Calculated properties

compound & functional & lowest optical phonon frequency at Γ (imaginary shown as negative) [cm^-1] \\
\hline
hexagonal U₃O₈ & DFT-PBEsol & 74.21 \\